Bi2SrBaB2S8 in Cm, No. 8 / r2SCAN / formation energy: -1.10 eV/atom
AlZn2CuSe4 in I-42m, No. 121 / optB88-vdW (remark: doubtful: it includes the strain energy of another functional's geometry) / formation energy: -0.67 eV/atom
ZnIr2Zr in P4/mmm, No. 123 / HSE06 / formation energy: -0.82 eV/atom
W2Nb2VTaC6 in Amm2, No. 38 / BEEF-vdW / formation energy: -0.30 eV/atom
RuMgAs in P4/nmm, No. 129 / PBEsol / formation energy: -0.41 eV/atom
ZnHf2La in P4/mmm, No. 123 / HSE06 (remark: doubtful: it includes the strain energy of another functional's geometry) / formation energy: 0.11 eV/atom
AlGaP2 in P2_1/m, No. 11 / PBEsol / formation energy: -0.30 eV/atom
Ga2FeSe4 in P-42m, No. 111 / PBEsol (remark: not the ground state) / formation energy: -0.40 eV/atom